Simulation summary

| Formula | Case | Theory | Remark | Adsorption energy (negative if bound) [eV] |
|---|---|---|---|---|
| RuO<sub>4</sub>(ads) on dehydrated amorphous SiO<sub>2</sub>, 1.4 free OH per 100 Å², strained Si exposed | coverage 0.69 per nm², intact | HSE06-D3//r²SCAN+rVV10 | the same calculation in r2SCAN+rVV10 missed its lab check; one small patch, and a learned potential made the glass; the surface is metastable, as it has a lower form | -0.76 |
| BuSH adsorbed on bare Si(100), with buckled dimers (p(2×2)) | coverage 0.85 per nm², intact | RPBE-D3//r²SCAN+rVV10 | the same calculation in r2SCAN+rVV10 missed its lab check | -1.29 |
| GaMe3 adsorbed on hydroxylated α-Al2O3(0001), with 15.3 bridging OH per nm² | coverage 0.73 per nm², intact | RPA+rSE@PBEsol//r²SCAN+rVV10 | not checked against measurements | -1.12 |